formula & space group & system & method & remark & defect formation enthalpy ΔH$_{f}$ [eV] \\
\hline
monoclinic WSn$_{3}$S$_{4}$Se$_{4}$ & Cm & point defect V$_\text{Se}$[0] (site 3 of 3), 24-atom cell, chemical potentials of the pure elements & r²SCAN & - & 1.34 \\
WMo$_{2}$O$_{8}$ & - & point defect V$_\text{Mo}$[0] in a sheet, 33-atom cell, chemical potentials of the pure elements & r²SCAN & doubtful: a missing or small moment may come from starting with too little spin, or none & 8.76 \\